crystal & symmetry & theory & result \\
\hline
Ti3Nb3Sb2 & R32 & PBE & modulus of rigidity (G) 44 GPa; elastic modulus 120 GPa \\
niobium phosphide (Nb$_3$P$_7$) & Cm & r2SCAN & total magnetic moment per atom 0.00 μ_B/atom \\